First-principles data

K2ThSb2 (space group P-3m1); HSE06 hybrid DFT (remark: doubtful); mean electron mass 0.56 m_e
Ni2Ga2Sn (space group P-3m1), -3% biaxial strain in the (0001) plane; r2SCAN meta-GGA; density of states within about 0.2 eV of the Fermi level 0.244 states/eV per atom; energy relative to the unstrained cell 18.81 meV/atom; mean in-plane stress, positive in tension -6.721 GPa
ZnTaN2 (space group P4/mmm); AM05+SOC; density of states within about 0.2 eV of the Fermi level 0.202 states/eV per atom; mean Fermi velocity 8.084 10⁵ m/s
Cd3SnS2Te2 (space group P3m1), at 6 GPa; HSE06 hybrid DFT; theoretical smallest direct gap 1.045 eV
FePt2In (space group P4/mmm); SOGGA (remark: not the ground state); energy of formation -0.25 eV/atom
La2RuCuZn4 (space group Amm2); DFT (PBEsol); density of states within about 0.2 eV of the Fermi level 0.548 states/eV per atom; shear modulus (Hill average) 25.41 GPa; Young's modulus (Hill average) 68.79 GPa; Poisson's ratio (Hill average) 0.354; longitudinal speed of sound in a polycrystal 3.787 km/s; transverse speed of sound in a polycrystal 1.801 km/s
Ag2TeI4 (space group I4/m); r²SCAN+D3(BJ)-ATM (remark: without LO-TO splitting); top optical phonon 138 cm-1
Ti5Ta (space group P-1); HSE06 hybrid DFT (remark: without LO-TO splitting); top optical phonon 254 cm-1
NbVS5 (space group P21/m); r2SCAN meta-GGA (remark: doubtful: it includes the strain energy of another functional's geometry); energy of formation -0.77 eV/atom
Ba3Mg3Sb2AsH3 (space group R3); TM; mean electron mass 0.27 m_e
ZrPt (space group Pmma), on the lattice of TiPt; r2SCAN meta-GGA; density of states within about 0.2 eV of the Fermi level 0.635 states/eV per atom; mean Fermi velocity 5.273 10⁵ m/s
BaCa2Br6 (space group P-31m), +1.2% uniaxial strain along [0001]; PET-OMat-S (machine-learned potential); volume 38.3 Å³/atom
CdZn2S3 (space group P3m1), at 1.5 GPa; PBEsol+D3(BJ); volume 20.3 Å³/atom
MgAg2Te2 (space group P-3m1); HSE06 hybrid DFT; theoretical band gap 1.24 eV
PdPtAgGa (space group I4/mmm); r²SCAN+SOC; volume 15.3 Å³/atom
Pd2CuAl3 (space group P-3m1); r2SCAN meta-GGA; volume 13.8 Å³/atom